When ZrTiMoCo in P4mm is calculated with PBEsol, the formation energy from the elements is -0.18 eV per atom. We ran LDA on Pd4NiCuGa2 in P4/mmm (remark: doubtful: it includes the strain energy of another functional's geometry) and found that its formation energy from the elements is -0.45 eV per atom. When Pd5Ag2Sb in I4/mmm is calculated with PBEsol, the formation energy from the elements is -0.25 eV per atom. When MnAlCl6 in C2/m is calculated with r2SCAN+rVV10, the formation energy from the elements is -1.61 eV per atom. When CaYSe2 in R-3m is calculated with RPA@r2SCAN (remark: doubtful: it includes the strain energy of another functional's geometry), the formation energy from the elements is -2.09 eV per atom. When K2Li2HfS4 in C2/m is calculated with PBEsol, the formation energy from the elements is -1.48 eV per atom. We ran PBEsol on Sc2Ti2MoAl3 in I-4m2 and found that its formation energy from the elements is -0.35 eV per atom. When La2Lu2Ge2O in I4/mmm is calculated with PBEsol, the formation energy from the elements is -1.47 eV per atom. We ran PBEsol on RhCoNi2Cu2 in Cm and found that its formation energy from the elements is 0.08 eV per atom. When FeB2 in Pmmn is calculated with r2SCAN, the formation energy from the elements is -0.10 eV per atom. We ran MS2 on BaYPt4 in F-43m (remark: doubtful: it includes the strain energy of another functional's geometry) and found that its formation energy from the elements is -0.78 eV per atom. When MnPdO4 in P21/c is calculated with SOGGA11 (remark: doubtful: it includes the strain energy of another functional's geometry), the formation energy from the elements is -0.60 eV per atom. We ran r2SCAN on NaTi2PbO6 in C2/c and found that its formation energy from the elements is -2.52 eV per atom. We ran PBEsol on Mn4Pt4Ni in I4/mmm (remark: not the ground state) and found that its formation energy from the elements is -0.14 eV per atom. When CaNiAl4Ge2 in R-3m is calculated with r2SCAN, the formation energy from the elements is -0.47 eV per atom. When AgAuCu2In8 in I4/mmm is calculated with AM05 (remark: doubtful: it includes the strain energy of another functional's geometry), the formation energy from the elements is -0.02 eV per atom. When Pb6Zn4Se2TeS7 in Pm is calculated with r2SCAN, the formation energy from the elements is -0.65 eV per atom. We ran r2SCAN on SrFeSn3 in I4mm and found that its formation energy from the elements is -0.20 eV per atom. We ran RPA@r2SCAN on NbIr2 in P6/mmm and found that its formation energy from the elements is -0.30 eV per atom. When Li2CdIn in F-43m is calculated with LDA, the formation energy from the elements is -0.37 eV per atom. When YZr3N4 in P63/mmc is calculated with PBEsol, the formation energy from the elements is -1.91 eV per atom. When Bi2S2Se in Pnnm is calculated with PBEsol, the formation energy from the elements is -0.32 eV per atom. When Ti2Fe7 in Fmmm is calculated with MACE-MPA-0 (machine-learned potential), the formation energy from the elements is -0.15 eV per atom. When Mg2Zn3STe4 in R3m is calculated with r2SCAN, the formation energy from the elements is -0.76 eV per atom.